Computed values

At the DFT (r2SCAN) level, a substitutional Co impurity at the Ni site (site 3 of 5) in FePtNi5 (space group R3m) (20% Co) shows a density of states within about 0.4 eV of the Fermi level of 0.986 states/eV per atom, a spin polarisation near the Fermi level of -70.96 %, a net spin moment of the cell of 7.869 μB and a largest spin moment on one atom of 2.914 μB.
At the DFT (r2SCAN) level, the TiMo(010) surface (space group Pmmn) (14.1 Å film) shows a density of states within about 0.2 eV of the Fermi level of 1.097 states/eV per atom.
At the DFT (r2SCAN) level, the (11-20) surface of PdNi3In6 (space group P3m1) (6.6 Å film) (remark: doubtful) shows a density of states within about 0.2 eV of the Fermi level of 0.462 states/eV per atom.
At the DFT (r2SCAN) level, YInV2O8 (space group I-4m2) shows a lattice constant a of 6.984 Å and a lattice constant c of 6.282 Å.
At the DFT (r2SCAN) level, Cd substituting for In in Cr2InSe4 (space group I41/amd) (1 in 4) shows a density of states within about 0.4 eV of the Fermi level of 0.297 states/eV per atom, a spin polarisation near the Fermi level of 79.37 %, a net spin moment of the cell of 26.44 μB and a largest spin moment on one atom of 3.322 μB.
At the hybrid DFT (HSE06) level, Ag substituting for Ir in Mg4IrZn (space group I4/m) (1 in 10) shows a density of states within about 0.4 eV of the Fermi level of 0.359 states/eV per atom.
According to vdW-DF, a film, in (001) orientation, of CoNi (about 8 Å thick ({10-11} on the underlying hexagonal axes), with Fe for the outermost Co) has a work function of 4.7 eV.
At the HSE12s level, the MgTi2Pt2(100) surface (space group P4/mbm) (11.3 Å film) shows a work function of 4.1 eV.